| Compound | Case | Functional | Remark | Standard ΔG at 25 °C [kJ/mol] |
|---|---|---|---|---|
| aqueous conversion of [Ga(C6H5O7)(H2O)3] (octahedral, singlet, ligand bound by 1 alcohol O and 2 carboxyl O, protonated at carboxyl O) to [Ga(C6H6O7)(OH)(H2O)] (trigonal bipyramidal, singlet, ligand bound by 1 alcohol OH and 2 carboxyl O, protonated at carboxyl O and coordinated alcohol O) | balanced by liquid water; ligand, in any protonation state: citrate | LC-ωPBE-D3(BJ)/SMD//B3LYP-D4 with no outer waters | not checked against measurements | 16.8 |
| aqueous conversion of [Zn(CH4N2O)(H2O)5]²⁺ (octahedral, singlet, ligand bound by 1 carbonyl O) to [Zn(CH4N2O)(H2O)4]²⁺ (trigonal bipyramidal, singlet, ligand bound by 1 carbonyl O) | balanced by liquid water; ligand, in any protonation state: urea | LC-ωPBE-D3(BJ)/SMD//B3LYP-D4 with no outer waters | not checked against measurements | 6.4 |
| aqueous conversion of [Cu(HSO4)(H2O)3] (distorted seesaw, singlet, ligand bound by 1 sulfuryl O, protonated at sulfuryl O) to [Cu(HSO4)(H2O)] (linear, singlet, ligand bound by 1 sulfuryl O, protonated at sulfuryl O) | balanced by liquid water; ligand, in any protonation state: sulfate | PBE0-D3(BJ)/SMD//B3LYP-D4 with no outer waters | not checked against measurements | 4.2 |
| aqueous conversion of [Ba(C6H5O7)(H2O)5]⁻ (distorted dodecahedral, singlet, ligand bound by 1 alcohol OH and 2 carboxyl O, protonated at coordinated alcohol O) to [Ba(C6H5O7)(H2O)7]⁻ (capped square antiprismatic, singlet, ligand bound by 2 carboxyl O, protonated at alcohol O) | balanced by liquid water; ligand, in any protonation state: citrate | PBE0-D3(BJ)/SMD//B3LYP-D4 with no outer waters | not checked against measurements | 29.8 |
| aqueous conversion of [SnCl(OH)(H2O)2] (seesaw, singlet) to [SnCl(OH)(H2O)] (trigonal pyramidal, singlet) | mass-balanced with liquid-phase water | ωB97M-V/SMD//B3LYP-D4 with 12 explicit outer waters and a learned potential's vibrations | not checked against measurements; unsure by about 10 kJ/mol | 2.0 |
| aqueous conversion of [Zn(C2H4NO2)(H2O)4]⁺ (octahedral, singlet, ligand bound by 1 amine N and 1 carboxyl O) to [Zn(C2H4NO2)(H2O)3]⁺ (trigonal bipyramidal, singlet, ligand bound by 1 amine N and 1 carboxyl O) | balanced by liquid water; ligand, in any protonation state: glycinate | LC-ωPBE-D3(BJ)/SMD//B3LYP-D4 with no outer waters | not checked against measurements | -0.7 |
| aqueous conversion of [WO(O2)2(OH)(H2O)]⁻ (distorted pentagonal bipyramidal, singlet, ligand bound by 4 O) to [WO(O2)2(OH)]⁻ (pentagonal pyramidal, singlet, ligand bound by 4 O) | balanced by liquid water; ligand, in any protonation state: peroxide | r²SCAN-D4/SMD//B3LYP-D4 with no outer waters | not checked against measurements | 1.3 |
| aqueous conversion of [Zn(HPO4)(H2O)5] (octahedral, singlet, ligand bound by 1 phosphoryl O, protonated at phosphoryl O) to [Zn(HPO4)(H2O)4] (trigonal bipyramidal, singlet, ligand bound by 1 phosphoryl O, protonated at phosphoryl O) | balanced by liquid water; ligand, in any protonation state: phosphate | PBE0-D3(BJ)/SMD//B3LYP-D4 with no outer waters | not checked against measurements | 4.4 |
| aqueous conversion of [SbCl4(H2O)]⁻ (distorted square pyramidal, singlet) to [SbCl4]⁻ (seesaw, singlet) | mass-balanced with liquid-phase water | LC-ωPBE-D3(BJ)/SMD//B3LYP-D4 with no outer waters | not checked against measurements | -13.6 |
| aqueous conversion of [Y(HO2)2(H2O)5]⁺ (distorted tricapped trigonal prismatic, singlet, ligand bound by 2 O and 2 OH, protonated at coordinated O ×2) to [Y(HO2)2(H2O)4]⁺ (dodecahedral, singlet, ligand bound by 2 O and 2 OH, protonated at coordinated O ×2) | balanced by liquid water; ligand, in any protonation state: peroxide | ωB97M-V/SMD//B3LYP-D4 with no outer waters | not checked against measurements | -11.3 |
| aqueous conversion of [Ca(HPO4)(H2O)7] (dodecahedral, singlet, ligand bound by 1 phosphoryl O, protonated at phosphoryl O) to [Ca(HPO4)(H2O)6] (pentagonal bipyramidal, singlet, ligand bound by 1 phosphoryl O, protonated at phosphoryl O) | balanced by liquid water; ligand, in any protonation state: phosphate | LC-ωPBE-D3(BJ)/SMD//B3LYP-D4 with no outer waters | not checked against measurements | -9.6 |
| aqueous conversion of [Ce(C2H4NO2)(H2O)7]²⁺ (tricapped trigonal prismatic, doublet, ligand bound by 2 carboxyl O) to [Ce(C2H4NO2)(H2O)6]²⁺ (dodecahedral, doublet, ligand bound by 1 amine N and 1 carboxyl O) | balanced by liquid water; ligand, in any protonation state: glycinate | r²SCAN-D4/SMD//B3LYP-D4 with no outer waters | not checked against measurements; Ce's f orbital was held fixed, which can move it by several kJ/mol | 0.6 |
| the aqueous conversion of [Ni(HO2)3(H2O)3]⁻ (octahedral, triplet, ligand bound by 3 O, protonated at O ×3) to [Ni(HO2)2(H2O2)(OH)(H2O)2]⁻ (octahedral, triplet, ligand bound by 2 O and 1 OH, protonated at O ×3 and coordinated O) | balanced by liquid water; ligand, in any protonation state: peroxide | r²SCAN-D4/SMD//B3LYP-D4 with no outer waters | not checked against measurements | 4.0 |
| aqueous conversion of [Cr(HO2)2(OH)(H2O)3] (octahedral, quartet, ligand bound by 2 O, protonated at O ×2) to [Cr(HO2)(O2)(H2O)3] (octahedral, quartet, ligand bound by 3 O, protonated at O) | balanced by liquid water; ligand, in any protonation state: peroxide | ωB97M-V/SMD//B3LYP-D4 with no outer waters | not checked against measurements | 11.3 |
| aqueous conversion of [WO2(HPO4)(OH)(H2O)2]⁻ (distorted octahedral, singlet, ligand bound by 1 phosphoryl O, protonated at phosphoryl O) to [WO2(HPO4)(OH)]⁻ (trigonal bipyramidal, singlet, ligand bound by 2 phosphoryl O, protonated at phosphoryl O) | balanced by liquid water; ligand, in any protonation state: phosphate | PBE0-D3(BJ)/SMD//B3LYP-D4 with no outer waters | not checked against measurements | -9.6 |
| aqueous conversion of [In(H2P2O7)(H2O)5]⁺ (octahedral, singlet, ligand bound by 1 phosphoryl O, protonated at phosphoryl O ×2) to [In(H2P2O7)(H2O)4]⁺ (octahedral, singlet, ligand bound by 2 phosphoryl O, protonated at phosphoryl O ×2) | balanced by liquid water; ligand, in any protonation state: pyrophosphate | r²SCAN-D4/SMD//B3LYP-D4 with no outer waters | not checked against measurements | -5.3 |
| aqueous conversion of [VO2(C2O4)(H2O)]⁻ (distorted trigonal bipyramidal, singlet, ligand bound by 2 carboxyl O) to [VO(C2O4)(OH)2(H2O)]⁻ (octahedral, singlet, ligand bound by 2 carboxyl O) | balanced by liquid water; ligand, in any protonation state: oxalate | LC-ωPBE-D3(BJ)/SMD//B3LYP-D4 with no outer waters | not checked against measurements | 16.4 |
| the aqueous conversion of [Pb(HO2)(H2O)5]⁺ (pentagonal pyramidal, singlet, ligand bound by 1 O, protonated at O) to [Pb(HO2)(H2O)3]⁺ (seesaw, singlet, ligand bound by 1 O, protonated at O) | balanced by liquid water; ligand, in any protonation state: peroxide | ωB97M-V/SMD//B3LYP-D4 with 12 explicit outer waters and a learned potential's vibrations | not checked against measurements; unsure by about 10 kJ/mol | 0.0 |
| the aqueous conversion of [Ce(C2H3O2)(OH)(H2O)5]⁺ (distorted dodecahedral, doublet, ligand bound by 2 carboxyl O) to [Ce(C2H3O2)(OH)(H2O)4]⁺ (pentagonal bipyramidal, doublet, ligand bound by 2 carboxyl O) | balanced by liquid water; ligand, in any protonation state: acetate | PBE0-D3(BJ)/SMD//B3LYP-D4 with no outer waters | not checked against measurements | -4.2 |
| the aqueous conversion of [WO2(H3SiO4)2(H2O)2] (distorted octahedral, singlet, ligand bound by 2 O, protonated at O ×6) to [WO(H3SiO4)2(OH)2(H2O)] (octahedral, singlet, ligand bound by 2 O, protonated at O ×6) | balanced by liquid water; ligand, in any protonation state: silicate | ωB97M-V/SMD//B3LYP-D4 with no outer waters | not checked against measurements | 3.7 |
| aqueous conversion of [Cu(C3H4N2)(OH)(H2O)3]⁺ (square pyramidal, doublet, ligand bound by 1 ring N, protonated at ring N) to [Cu(C3H4N2)(OH)(H2O)2]⁺ (square planar, doublet, ligand bound by 1 ring N, protonated at ring N) | balanced by liquid water; ligand, in any protonation state: imidazole | ωB97M-V/SMD//B3LYP-D4 with no outer waters | not checked against measurements | 2.6 |
| the aqueous conversion of [Ni(OH)(H2O)5]⁺ (octahedral, triplet) to [Ni(OH)(H2O)4]⁺ (square pyramidal, triplet) | balanced by liquid water | LC-ωPBE-D3(BJ)/SMD//B3LYP-D4 with no outer waters | not checked against measurements | 15.4 |
| the aqueous conversion of [Si(C7H4O3)(OH)3]⁻ (trigonal bipyramidal, singlet, ligand bound by 1 carboxyl O and 1 phenolic O) to [SiO(C7H4O3)(OH)]⁻ (tetrahedral, singlet, ligand bound by 1 carboxyl O and 1 phenolic O) | balanced by liquid water; ligand, in any protonation state: salicylate | PBE0-D3(BJ)/SMD//B3LYP-D4 with no outer waters | not checked against measurements | 23.2 |
| aqueous conversion of C5H2F6O2 (singlet, closed by a hydrogen bond from an acidic OH to another of its oxygens, protonated at carbonyl O) to C5H2F6O2 (singlet, protonated at C) | ligand, in any protonation state: hexafluoroacetylacetonate | ωB97M-V/SMD//B3LYP-D4 with no outer waters | not checked against measurements | 6.2 |
| the aqueous conversion of [Co(C2H3N3)(H2O)5]²⁺ (octahedral, quartet, ligand bound by 1 ring N, protonated at ring N) to [Co(C2H3N3)(H2O)4]²⁺ (trigonal bipyramidal, quartet, ligand bound by 1 ring N, protonated at ring N) | balanced by liquid water; ligand, in any protonation state: 1,2,3-triazole | r²SCAN-D4/SMD//B3LYP-D4 with no outer waters | not checked against measurements | 20.0 |
| aqueous conversion of [Bi(HO2)2(H2O)4]⁺ (roughly octahedral, singlet, ligand bound by 2 O, protonated at O ×2) to [Bi(HO2)2(H2O)3]⁺ (square pyramidal, singlet, ligand bound by 2 O, protonated at O ×2) | balanced by liquid water; ligand, in any protonation state: peroxide | r²SCAN-D4/SMD//B3LYP-D4 with no outer waters | not checked against measurements | 1.2 |
| aqueous conversion of [Ge(HO2)(OH)5]²⁻ (octahedral, singlet, ligand bound by 1 O, protonated at O) to [Ge(O2)(OH)4]²⁻ (trigonal bipyramidal, singlet, ligand bound by 1 O) | balanced by liquid water; ligand, in any protonation state: peroxide | r²SCAN-D4/SMD//B3LYP-D4 with no outer waters | not checked against measurements | 24.7 |
| aqueous conversion of [Sc(H3SiO4)(H2O)5]²⁺ (octahedral, singlet, ligand bound by 1 O, protonated at O ×3) to [Sc(H3SiO4)(H2O)6]²⁺ (capped trigonal prismatic, singlet, ligand bound by 1 O, protonated at O ×3) | balanced by liquid water; ligand, in any protonation state: silicate | LC-ωPBE-D3(BJ)/SMD//B3LYP-D4 with no outer waters | not checked against measurements | 18.8 |
| aqueous conversion of [In(C10H12N2O8)(H2O)2]⁻ (dodecahedral, singlet, ligand bound by 2 amine N and 4 carboxyl O) to [In(C10H12N2O8)]⁻ (octahedral, singlet, ligand bound by 2 amine N and 4 carboxyl O) | balanced by liquid water; ligand, in any protonation state: ethylenediaminetetraacetate | r²SCAN-D4/SMD//B3LYP-D4 with no outer waters | not checked against measurements | 0.2 |
| the aqueous conversion of [Zr(NO3)(OH)(H2O)5]²⁺ (dodecahedral, singlet, ligand bound by 2 O) to [Zr(NO3)(OH)(H2O)6]²⁺ (dodecahedral, singlet, ligand bound by 1 O) | balanced by liquid water; ligand, in any protonation state: nitrate | r²SCAN-D4/SMD//B3LYP-D4 with no outer waters | not checked against measurements | 15.5 |
| aqueous conversion of [Ce(H3SiO4)(H2O)7]²⁺ (dodecahedral, doublet, ligand bound by 1 O, protonated at O ×3) to [Ce(H3SiO4)(H2O)6]²⁺ (capped trigonal prismatic, doublet, ligand bound by 1 O, protonated at O ×3) | balanced by liquid water; ligand, in any protonation state: silicate | ωB97M-V/SMD//B3LYP-D4 with no outer waters | not checked against measurements | 7.7 |
| aqueous conversion of [Mg(C3H2O4)(H2O)4] (octahedral, singlet, ligand bound by 2 carboxyl O) to [Mg(C3H2O4)(H2O)3] (trigonal bipyramidal, singlet, ligand bound by 2 carboxyl O) | balanced by liquid water; ligand, in any protonation state: malonate | LC-ωPBE-D3(BJ)/SMD//B3LYP-D4 with no outer waters | not checked against measurements | 6.4 |